| formula | symmetry | case | theory | lowest zone-centre optic mode frequency (negative when imaginary) [cm-1] |
|---|---|---|---|---|
| ScBN2 | P-3m1 | - | rev-vdW-DF2 | -64.80 |
| lead zirconate | Amm2 | +3% biaxial strain in the (100) plane | GGA-PBEsol | -55.13 |
| WZ indium phosphide | - | +1% biaxial strain in the (0001) plane | GFN1-xTB (tight binding) | 47.01 |
| Ge3Si5 | Cmm2 | +0.8% uniaxial strain along [010] | GGA-PBEsol | 84.69 |
| Ta4VN5 | I4/m | - | SevenNet-l3i5 (machine-learned potential) | 63.22 |
| La2Au2GePb | P3m1 | - | PET-MAD-S 1.6 (machine-learned potential) | 41.18 |
| HfZr3O8 | I-42m | at 6 GPa | SevenNet-l3i5+D3(BJ) (machine-learned potential) | 92.85 |
| Fe2Mn2N | Pmma | - | MACE-MPA-0 (machine-learned potential) | 58.44 |
| In2NiCo | P4/mmm | -1.6% biaxial strain in the (001) plane | GGA-PBEsol | 115.2 |
| ordered MnSe0.5Te0.5 | P-6m2 | - | PET-OMat-S (machine-learned potential) | 108.7 |
| AlGa2AsSb2 | P3m1 | +1% biaxial strain in the (0001) plane | GGA-PBEsol | 41.02 |
| AlGaIn2O6 | P-6m2 | +2% biaxial strain in the (0001) plane | MACE-MPA-0 (machine-learned potential) | 87.32 |